crystal; theory; remark; 0 K bond dissociation energy [eV]
the gas-phase dissociation ZnCl2(NHMe2) → ZnCl2 + HNMe2; PBE0-D3(BJ)//ωB97X-D3(BJ); not checked against measurements; 1.06